Simulation summary

According to HSE06, Pt on Al's site in wurtzite AlN (space group P63mc) has a minimum Pt–N interatomic distance in charge state +2 of 1.97 Å, a Pt displacement from the ideal lattice site, charge state +2 of 0.18 Å, a minimum Pt–N interatomic distance in charge state +1 of 2.01 Å, a Pt displacement from the ideal lattice site, charge state +1 of 0.13 Å, a minimum Pt–N interatomic distance in charge state 0 of 2.09 Å and a Pt displacement from the ideal lattice site, charge state 0 of 0.03 Å.